CaPbCdO2I2 (space group Cm, #8) by HSE06 (remark: doubtful) → conduction-band effective mass 0.63 m0
LiYTe2 (space group P-3m1, #164) by PBEsol → harmonic average of the effective mass of holes over crystal directions 0.301 m0, arithmetic mean of the Voigt and Reuss shear moduli 24.76 GPa, Young's modulus E in the Hill approximation 60.08 GPa, c11 73.75 GPa, c12 24.07 GPa
RaPtBr6 (space group R-3m) by r2SCAN → ΔEf -1.3 eV per atom
Nb4CuAl (space group I422, #97) by MACE-MPA-0 (machine-learned potential) → volume per atom 17 Å³ per atom
Sr2Lu2Cu2SeS5 (space group Cm) by HSE06 → theoretical band gap 2.2 eV
TaRhPt (space group P63/mmc) by PBEsol+DMFT → largest lasting magnetic moment of any d shell in the paramagnetic regime 0.101 μB, largest instantaneous d-electron local moment 1.248 μB, quasiparticle mass renormalization 1.105
Hf4SiC2As (space group P-6m2) by r2SCAN+SOC → volume per atom 16 Å³ per atom
CuAgAl2Se2Te2 (space group P1, #1) by PET-OMAD-S (machine-learned potential) → ΔEf -0.4 eV per atom